First-principles data

## Hf2NiO6 in P321, trigonal
PET-MAD, harmonic, on a structure that the potential relaxed and DFT didn't results
lowest zone-center optical phonon frequency (MLIP, imaginary shown as negative): 81 cm^-1
MLIP highest zone-center phonon frequency without the non-analytical correction: 761 cm^-1
lowest phonon frequency at cell-doubling wavevectors from a machine-learning potential (negative if imaginary): 55 cm^-1
MLIP minimum phonon frequency ω_min (negative if imaginary, otherwise 0): 0 cm^-1
phonon ω_max (MLIP): 783 cm^-1
first moment of the normalised phonon DOS from a machine-learned potential: 380 cm^-1

## HfCO4 in P1, triclinic
r²SCAN+rVV10 results
computed minimum direct band gap: 5.39 eV